Computed values

| crystal | symmetry | system | method | remark | result |
|---|---|---|---|---|---|
| CoPd2 | C2/m | (001) surface, 11.9 Å film | hybrid DFT (HSE06) | doubtful: the cells may be in different spin or electronic states, so their differences needn't come from the stated change | N(E) within ~0.2 eV of E$_F$ 0.269 states/eV per atom; spin polarization P close to the Fermi level -24.11 %; maximum site-projected spin moment 2.456 μB |
| TiNb2Si6 | C222 | Al substituting for Si (next to 4 Nb, 9 Si and 1 Ti), 1 in 24 | DFT (PBEsol) | - | N(E) within ~0.4 eV of E$_F$ 0.289 states/eV per atom |
| hexagonal Sc$_4$InSnC$_2$ | P$\bar{6}$m2 | (11$\bar{2}$0) facet, film thickness 6.6 Å | vdW-DF3-opt2 | doubtful | N(E) within ~0.2 eV of E$_F$ 0.426 states/eV per atom |
| Fe2ZnAl | P4/mmm | - | PBEsol+SOC | - | N(E) within ~0.4 eV of E$_F$ 0.715 states/eV per atom; maximum site-projected spin moment 2.145 μB; largest absolute orbital contribution to an atom's magnetic moment 0.060 μB |